orthorhombic Ti₂SrO₅ (Cmcm) by full matrix elements in PBEsol, on HSE06's bands → hole mobility calculated with full matrix elements 13 cm²/Vs
trigonal WSeS (P3̄m1), carriers: holes by full matrix elements in PBEsol, on HSE06's bands → hole mobility calculated with full matrix elements 360 cm²/Vs
tetragonal Be₃ZnSe₄ (P4̄m2), carriers: holes by full matrix elements in PBEsol, on HSE06's bands → hole mobility calculated with full matrix elements 160 cm²/Vs
bct-BN, carriers: holes by full matrix elements in PBEsol, on HSE06's bands → hole mobility calculated with full matrix elements 510 cm²/Vs
Cu2ZnHfTe4 (P-42m), carriers: holes by full matrix elements in PBEsol, on HSE06's bands → hole mobility calculated with full matrix elements 270 cm²/Vs
trigonal Al₃LiSiSb₂ (P3m1), carriers: holes by full matrix elements in PBEsol, on HSE06's bands → hole mobility calculated with full matrix elements 620 cm²/Vs
hexagonal MoWS₄ (P6̄m2), carriers: holes by full matrix elements in PBEsol, on HSE06's bands → hole mobility calculated with full matrix elements 490 cm²/Vs
BeTe (P63mc) by full matrix elements in PBEsol, on HSE06's bands → hole mobility calculated with full matrix elements 620 cm²/Vs